DFT results

## CuO [No. 131], neutral O-site vacancy, 32 atoms/cell
DFT-PBEsol results
electronic density of states near the Fermi level (within about 0.4 eV): 0.574 states/eV per atom

## Al4As3P [No. 215]
DFT-PBEsol results
crystal density: 3.389 g cm⁻³
⟨d_NN⟩: 2.415 Å
lattice parameter a: 5.627 Å
mean nearest-neighbour (NN) distance of phosphorus for a coordination number of 4: 2.393 Å
mean nearest-neighbour (NN) distance of arsenic for a coordination number of 4: 2.451 Å

## Mo4S2Se5Te [No. 156]
PBE+D3(BJ) results
lattice parameter a: 3.267 Å
lattice parameter c: 25.32 Å

## PbHgTe2 [No. 160]
optB86b-vdW results
CBM effective mass: 0.27 m0

## SnGeSi2O8 [No. 5]
hybrid DFT (HSE06) results
theoretical band gap E_g: 5.13 eV

## Sr2NiMoO6 [No. 87], N substituting for O (4-fold site), 16.7% N-doped
DFT (r2SCAN) results
theoretical E_LUMO − E_HOMO: 0.000 eV

## orthorhombic tridymite (SiO2) [C2221], (110) surface, 13.1 Å film
DFT-PBEsol results
surface energy per unit area: 1.86 J/m²
measured: SiO2 (phase not stated): mean surface energy 0.287 J/m² (surface free energy in vacuo)

## MnFeCo [No. 42], (1 0 0) surface plane, thickness t = 5.5 Å
DFT-PBEsol results
remark: doubtful
electronic density of states near the Fermi level (within about 0.2 eV): 1.384 states/eV per atom
spin polarization near E_F: -16.04 %
max. atomic spin moment m_s: 3.711 μB

## BaS2 [C2/c], (010) surface, 7.2 Å film
PBE+D4 results
remark: doubtful: it includes the strain energy of another functional's geometry
surface energy per unit area: 0.72 J/m²

## MnAuIn4 [I422]
DFT-PBEsol results
electronic density of states near the Fermi level (within about 0.4 eV): 0.607 states/eV per atom
spin polarization near E_F: -29.41 %
max. atomic spin moment m_s: 3.266 μB

## PdSeS [No. 14], neutral antisite Se on the S sublattice, pure-element reservoirs, 24-atom supercell
PET-MAD-S 1.6 (machine-learned potential) results
remark: doubtful: it relaxed to a cell whose proportions differ from the given one's by over 8%
energy of formation: 0.06 eV

## CoRh2O4 [No. 141], Ga substituting for Co, site fraction 1/4
DFT-PBEsol results
substitution energy: -1.42 eV